| Crystal | Method | Calculated smallest valence-to-conduction band gap at the same k-point [eV] |
|---|---|---|
| 2H-Ge | HSE12s | 0.458 |